{"compound": "film of CdTe (110) [F-43m] on MoO3 (100) [Pnma]", "method": "r²SCAN+rVV10", "work of separation per unit area [J m⁻²]": 0.179, "shortest distance across the interface [Å]": 3.17, "interfacial dipole shift [eV]": -1.13}
{"compound": "Fd-3m ZrMo2(110) on Cc Cu2SnS3(010)", "method": "r²SCAN+rVV10", "remark": "this method failed a lab check: work of separation", "work of separation per unit area [J m⁻²]": 3.50}